Simulation summary

When a Ga atom (bonded to 4 O at 1.80 to 1.89 Å) (the lower in coupling of 2 such) in non-crystalline InGaZnO4 formed by cooling at 270 kelvin per picosecond (no defects, quench #5) is calculated with r2SCAN (remark: such values missed their lab check; a learned potential made the glass), the nuclear quadrupole coupling constant C_Q of ⁷¹Ga is 15.9 MHz and the EFG asymmetry parameter η is 0.35.